r2SCAN gives tetragonal Cu$_3$Si$_5$P$_8$ (#81) a magnetization M of 0.00 μB per atom.
HSE06 predicts that monoclinic MgBr$_2$O$_4$ (#14) has a calculated electronic band gap of 3.43 eV.
r2SCAN with independent particles and HSE06's gap, at 589 nm predicts that cubic CdInBr$_3$ (#221) (gap: HSE06, wavelength: 589, thickness: 500) has an index of refraction at λ = 589 nm (if hν is below the direct bandgap) of 2.21 and a birefringence at 589 nm (if below the direct band gap) of 0.000.
HSE06 gives orthorhombic CuAl$_2$P$_5$ (#31) a calculated electronic band gap of 1.37 eV.
HSE06 gives monoclinic TlCuO (#11) a formation energy per atom of -0.48 eV atom⁻¹.
r2SCAN predicts that spinel HgIn$_2$S$_4$ has an electron band mass of 0.10 m_e.
a calculation of effective masses (r2SCAN on HSE06's structure, without spin-orbit coupling) predicts that monoclinic Tl$_2$CuNbSe$_4$ (#5) has a lowest hole effective mass in any crystal direction of 1.11 m_e, a hole effective mass in the heaviest direction of 4.77 m_e, a splitting between the top two valence bands at the VBM of 0.39 eV, a minimum interband spacing to the next-higher band over near-edge electron states of 0.49 eV, a minimum energy spacing between the highest and second-highest valence bands near the band edge of 0.25 eV and a r2SCAN mean effective mass m* of the heavier carrier type of 1.54 m_e.
r2SCAN predicts that the terbium nickel arsenide TbNi2As2 (#129) (remark: 4f moments left out) has a magnetization M of 0.00 μB per atom.